First-principles data

According to r2SCAN+rVV10, Al2Ga3SbAs4 (space group Cm) has a net magnetization of 0.00 Bohr magnetons per atom.

At the r2SCAN+rVV10 level, InMgCl3 (space group Pm-3m) shows a net magnetization of 0.00 Bohr magnetons per atom.

According to rev-vdW-DF2, Hg5O3 (space group C2) has a calculated density of 11.49 g/cm3 and a formation energy ΔEcp relative to the most competing phases of 20 meV per atom.

According to DFT-r2SCAN, Sn3Cd3La2O12 (space group P1) has a V/N of 13.2 Å³ per atom.

At the PBEsol with the coupling to phonons level, A15 GaMo3 shows a Sommerfeld constant γ of 6.62 mJ/(mol K²).

According to vdW-DF3-opt2, OsAsP (space group Pmn21) has a net magnetization of 0.00 Bohr magnetons per atom.

According to DFT-r2SCAN, FeMnO4 (space group Cmmm) has a heat of formation of -1.69 eV per atom.

According to DFT-r2SCAN, ZrScY2Sb2 (space group P-4m2) has a V/N of 25.6 Å³ per atom.

At the DFT-r2SCAN level, FeGeS (space group P21/c) shows a heat of formation of -0.18 eV per atom.

At the DFT-HSE06 level, Mg2NaKH3F3 (space group R-3m) shows a theoretical energy band gap of 4.94 eV.

At the r2SCAN+rVV10 level, orthorhombic TlI shows a conduction-band density of states effective mass of 0.57 m_e, a smallest principal value of the conduction-band effective mass tensor of 0.25 m_e, an effective electron mass mn* in the direction of largest mass of 0.34 m_e, an interband spacing to the next-higher band at the electron band edge of 0.63 eV, a hole DOS mass of 1.04 m_e and a hole effective mass in the lightest direction of 0.34 m_e.

According to r2SCAN+D4, YBiS2I2 (space group Pmm2) has a conduction-band density of states effective mass of 1.16 m_e, a smallest vertical gap to the next band up among states near the conduction band edge of 0.86 eV, a smallest principal value of the conduction-band effective mass tensor of 0.11 m_e, an effective electron mass mn* in the direction of largest mass of 23.35 m_e, an interband spacing to the next-higher band at the electron band edge of 0.94 eV and a hole DOS mass of 1.26 m_e.

At the DFT-HSE06 level, Ag3TeI (space group R3) shows a theoretical energy band gap of 1.60 eV.

According to r2SCAN+rVV10, Ir2CsAs2 (space group I4/mmm) has a V/N of 23.5 Å³ per atom.

According to the Bethe-Salpeter equation (on r2SCAN's bands), SnRbCsClF3 (space group Pnma) has a lowest singlet exciton binding energy from the Bethe–Salpeter equation of 1.172 eV, an E(first bright exciton) − E(S1) of 2 meV, an energy of the first non-dark singlet exciton relative to the lowest singlet of 2 meV, a total oscillator strength per unit volume of the lowest-energy bright exciton of 1.63 per nm³, a lowest bright exciton oscillator strength for optimally polarised light of 4.9 per nm³ and a ΔEST of 563.9 meV.

At the a learned potential, Reuss's bound at 300 K, on a structure that the potential relaxed and DFT didn't level, La2Cd17 (space group R-3m) shows a bulk modulus in the Reuss approximation at room temperature computed with a machine-learned force field of 62.4 GPa.